Q: What does HSE06 hybrid DFT give for hexagonal Zr5Sb3Se in P63/mcm (after r2SCAN structural relaxation)?
A: The ballistic-limit conductance per cross-sectional area, current crossing the (0001) plane is 0.433 ×10¹⁵ S/m², the ballistic-limit conductance per cross-sectional area, current crossing the (10-10) plane is 0.297 ×10¹⁵ S/m², the ballistic-limit conductance per cross-sectional area, current crossing the (11-20) plane is 0.300 ×10¹⁵ S/m² and the ballistic-limit conductance per cross-sectional area, current crossing the (10-11) plane is 0.404 ×10¹⁵ S/m².